amorphous form of In2O3, In atom (bonded to 6 O; 3.60 Å from the defect) at interstitial H (charge +1; as a hydroxyl; nearest metals In at 2.4 Å, In at 2.4 Å, In at 2.5 Å, In at 2.7 Å and In at 3.5 Å) by r²SCAN (remark: such values missed their lab check, which had only other elements; a learned potential made the glass; the structure isn't a minimum in HSE06) => ¹¹⁵In quadrupolar coupling constant C_Q 176 MHz, quadrupole asymmetry parameter η 0.26
amorphous indium-gallium oxide (1:1 In:Ga), In atom (bonded to 6 O at 2.08 to 2.38 Å), defect-free, melt-quenched sample 8 by r2SCAN with semicore states (remark: such values missed their lab check, which had only other elements; a learned potential made the glass) => ¹¹⁵In quadrupolar coupling constant C_Q 306 MHz
amorphous indium-zinc oxide (1:3 In:Zn), In atom (bonded to 5 O; 3.26 Å from the defect) at an O vacancy (charge +2; the missing O was bonded to 1 In and 3 Zn; nearest metals Zn at 2.1 Å, Zn at 2.1 Å, In at 2.5 Å, Zn at 2.8 Å and In at 3.3 Å) by HSE06 on r2SCAN geometries (remark: such values missed their lab check, which had only other elements; a learned potential made the glass) => ¹¹⁵In quadrupolar coupling constant C_Q -94 MHz
a-InGaZnO (In:Ga:Zn = 1:4:1), In atom (bonded to 6 O; 3.95 Å from the defect) at an O vacancy (charge +2; the missing O was bonded to 1 In and 2 Ga; nearest metals Ga at 2.1 Å, In at 2.1 Å, Ga at 2.6 Å, Ga at 3.0 Å and In at 3.5 Å) by r²SCAN (remark: such values missed their lab check, which had only other elements; a learned potential made the glass) => ¹¹⁵In quadrupolar coupling constant C_Q -130 MHz, quadrupole asymmetry parameter η 0.51
a-InGaZnO (In:Ga:Zn = 3:2:1), In atom (bonded to 5 O at 2.05 to 2.26 Å), defect-free, melt-quenched sample 8 by r2SCAN with semicore states (remark: such values missed their lab check, which had only other elements; a learned potential made the glass) => ¹¹⁵In quadrupolar coupling constant C_Q 148 MHz
amorphous indium-zinc oxide (2:1 In:Zn), In atom (bonded to 6 O at 2.09 to 2.44 Å), defect-free, melt-quenched sample 8 by r2SCAN with semicore states (remark: such values missed their lab check, which had only other elements; a learned potential made the glass) => ¹¹⁵In quadrupolar coupling constant C_Q 292 MHz
low-density amorphous InGaZnO4 (4.75 g/cm³), In atom (with a share of the trapped electrons; neighbours O at 2.14, 2.16 and 2.18 Å; nearest metal In at 2.96 Å; 3.56 Å from the defect) at interstitial H (charge -1; as a hydroxyl; nearest metals In at 2.5 Å, Zn at 2.7 Å, Zn at 2.7 Å, In at 3.6 Å and Ga at 3.6 Å) by r²SCAN (remark: such values missed their lab check, which had only other elements; a learned potential made the glass; metals trap two of the electrons, and in HSE06 such forms are almost never as stable as charge +1) => ¹¹⁵In quadrupolar coupling constant C_Q -200 MHz, quadrupole asymmetry parameter η 0.72
amorphous indium-gallium oxide (2:1 In:Ga), In atom (bonded to 6 O; 3.45 Å from the defect) at interstitial H (charge -1; as H on metal; nearest metals Ga at 1.6 Å, In at 2.1 Å, In at 2.6 Å, In at 3.2 Å and In at 3.5 Å) by HSE06 on r2SCAN geometries (remark: such values missed their lab check, which had only other elements; a learned potential made the glass; usually not the lowest form at this charge) => ¹¹⁵In quadrupolar coupling constant C_Q 207 MHz
amorphous indium-zinc oxide (1:1 In:Zn), In atom (bonded to 6 O; 3.56 Å from the defect) at interstitial H (charge -1; as a hydroxyl; nearest metals Zn at 2.4 Å, Zn at 2.5 Å, Zn at 2.6 Å, Zn at 2.8 Å and In at 3.3 Å) by r²SCAN (remark: such values missed their lab check, which had only other elements; a learned potential made the glass; it may ionize in a larger cell; metals trap two of the electrons, and in HSE06 such forms are almost never as stable as charge +1; the sign means little, as η is near 1) => ¹¹⁵In quadrupolar coupling constant C_Q -205 MHz, quadrupole asymmetry parameter η 0.99
a-InGaZnO (In:Ga:Zn = 5:1:3), In atom (bonded to 5 O at 2.08 to 2.21 Å), defect-free, melt-quenched sample 5 by r2SCAN with semicore states (remark: such values missed their lab check, which had only other elements; a learned potential made the glass) => ¹¹⁵In quadrupolar coupling constant C_Q 281 MHz
a-InGaZnO (In:Ga:Zn = 2:1:2), In atom (bonded to 4 O; to 5 O without the defect; 2.30 Å from the defect) at an O vacancy (charge +2; the missing O was bonded to 2 In and 1 Zn; nearest metals In at 2.2 Å, In at 2.3 Å, Zn at 2.5 Å, Zn at 2.9 Å and Ga at 3.5 Å) by LAK on r2SCAN geometries (remark: such values missed their lab check, which had only other elements; a learned potential made the glass) => ¹¹⁵In quadrupolar coupling constant C_Q 246 MHz
amorphous In-Ga-Zn oxide (In:Ga:Zn = 3:1:1), In atom (neighbours O at 2.12, 2.17, 2.19, 2.21 and 2.40 Å; H at 1.91 Å; nearest metal In at 3.12 Å; 1.91 Å from the defect) at an O vacancy holding two H (charge 0; as two H on metals; the missing O was bonded to 3 In and 1 Zn; nearest metals In at 2.1 Å, In at 2.1 Å, Zn at 2.3 Å, In at 2.5 Å and Zn at 2.9 Å) by r²SCAN (remark: such values missed their lab check, which had only other elements; a learned potential made the glass) => ¹¹⁵In quadrupolar coupling constant C_Q 124 MHz, quadrupole asymmetry parameter η 0.77
amorphous indium-zinc oxide (5:1 In:Zn), In atom (neighbours O at 2.15, 2.17, 2.19, 2.26 and 2.42 Å; H at 1.86 Å; nearest metal In at 3.28 Å; 1.86 Å from the defect) at interstitial H (charge -1; as H on metal; nearest metals In at 1.9 Å, In at 2.0 Å, Zn at 2.7 Å, In at 2.9 Å and In at 3.5 Å) by HSE06 on r2SCAN geometries (remark: such values missed their lab check, which had only other elements; a learned potential made the glass; usually not the lowest form at this charge; includes a lasting rearrangement of the glass) => ¹¹⁵In quadrupolar coupling constant C_Q 248 MHz, quadrupole asymmetry parameter η 0.51
a-InGaZnO (In:Ga:Zn = 2:1:3), In atom (bonded to 6 O; 3.94 Å from the defect) at interstitial H (charge -1; as a hydroxyl; nearest metals Zn at 2.5 Å, Zn at 2.6 Å, Zn at 2.6 Å, Ga at 2.7 Å and In at 2.7 Å) by LAK on r2SCAN geometries (remark: such values missed their lab check, which had only other elements; a learned potential made the glass; it may ionize in a larger cell; metals trap two of the electrons, and in HSE06 such forms are almost never as stable as charge +1) => ¹¹⁵In quadrupolar coupling constant C_Q -213 MHz
amorphous indium-gallium oxide (3:1 In:Ga), In atom (bonded to 5 O; 3.42 Å from the defect) at an O vacancy holding one H (charge -1; as H on metal; the missing O was bonded to 4 In; nearest metals In at 2.0 Å, In at 2.3 Å, In at 2.3 Å, In at 2.3 Å and In at 3.6 Å) by HSE06 on r2SCAN geometries (remark: such values missed their lab check, which had only other elements; a learned potential made the glass; it may ionize in a larger cell; metals trap two of the electrons, and in HSE06 such forms are almost never as stable as charge +1) => ¹¹⁵In quadrupolar coupling constant C_Q 315 MHz
amorphous In-Ga-Zn oxide (In:Ga:Zn = 5:1:6), In atom (bonded to 5 O; 3.14 Å from the defect) at interstitial H (charge -1; as H on metal; nearest metals Zn at 1.7 Å, Zn at 1.8 Å, Zn at 2.9 Å, Zn at 2.9 Å and In at 3.1 Å) by HSE06 on r2SCAN geometries (remark: such values missed their lab check, which had only other elements; a learned potential made the glass; usually not the lowest form at this charge) => ¹¹⁵In quadrupolar coupling constant C_Q 209 MHz
a-InGaZnO (In:Ga:Zn = 10:1:1), In atom (with a share of the trapped electrons; neighbours O at 2.17, 2.21, 2.34, 2.51 and 2.58 Å; nearest metal In at 3.06 Å; 2.91 Å from the defect) at interstitial H (charge -1; as a hydroxyl; nearest metals In at 2.3 Å, Zn at 2.4 Å, In at 2.5 Å, In at 2.7 Å and In at 2.9 Å) by LAK on r2SCAN geometries (remark: such values missed their lab check, which had only other elements; a learned potential made the glass; it may ionize in a larger cell; metals trap two of the electrons, and in HSE06 such forms are almost never as stable as charge +1; includes a lasting rearrangement of the glass; the sign means little, as η is near 1) => ¹¹⁵In quadrupolar coupling constant C_Q -313 MHz, quadrupole asymmetry parameter η 0.90
a-InGaZnO (In:Ga:Zn = 4:1:1), In atom (bonded to 6 O at 2.12 to 2.60 Å), defect-free, melt-quenched sample 5 by LAK on r2SCAN geometries (remark: such values missed their lab check, which had only other elements; a learned potential made the glass) => ¹¹⁵In quadrupolar coupling constant C_Q -191 MHz
amorphous In-Ga-Zn oxide (In:Ga:Zn = 1:1:2), In atom (bonded to 6 O at 2.14 to 2.58 Å), defect-free, quenched sample 7 by r2SCAN with semicore states (remark: such values missed their lab check, which had only other elements; a learned potential made the glass) => ¹¹⁵In quadrupolar coupling constant C_Q 266 MHz
a-InGaZnO (In:Ga:Zn = 2:3:1), In atom (bonded to 4 O; 3.57 Å from the defect) at interstitial H (charge +1; as a hydroxyl; nearest metals Ga at 2.4 Å, Ga at 2.5 Å, Ga at 3.2 Å, Ga at 3.2 Å and In at 3.5 Å) by HSE06 on r2SCAN geometries (remark: such values missed their lab check, which had only other elements; a learned potential made the glass; includes a lasting rearrangement of the glass; the sign means little, as η is near 1) => ¹¹⁵In quadrupolar coupling constant C_Q 215 MHz